DFT results

1. Sn4AuPtMg2Ba4 (Imm2): r2SCAN atomic volume 33 Å3/atom
2. trigonal NbLiO3, P = 12 GPa: PBEsol lowest optical-branch frequency at the BZ center (negative for an imaginary mode) 173.6 cm-1, directionally averaged lattice thermal conductivity κL at room temperature 7.652 W/mK, lattice thermal conductivity perpendicular to the c axis at room temperature 7.045 W/mK, lattice thermal conductivity κL along c at room temperature 8.868 W/mK, orientation-averaged phonon thermal conductivity at room temperature for isotopically pure material 7.668 W/mK; vs measured: NbLiO3 (R3c) at ambient pressure: thermal conductivity = 4.18 W/(m K), thermal conductivity = 4.5 W/(m K) (single crystal, in the basal plane, 300 K), thermal conductivity = 4.4 W/(m K) (single crystal, along c, 300 K)
3. VNiIrPt (Pmmm): PBEsol lowest optical-branch frequency at the BZ center (negative for an imaginary mode) 70.26 cm-1
4. CsIrO2 (P-3m1): HSE06 (remark: doubtful) hole conductivity effective mass (directional harmonic mean) 2.264 m0
5. ordered Mg0.4Zn0.6S0.8Se0.2 (R3m): PBEsol (remark: without LO-TO splitting) maximum zone-center phonon frequency (no LO-TO splitting) 381 cm-1
6. HgTlRbS2 (P2/c): PBEsol CBM effective mass 0.40 m0
7. PtIrScMg (P4mm): LDA (remark: doubtful) average Fermi velocity 4.116 10⁵ m/s
8. PdNi2Si2 (P4/mbm): LDA atomic volume 12 Å3/atom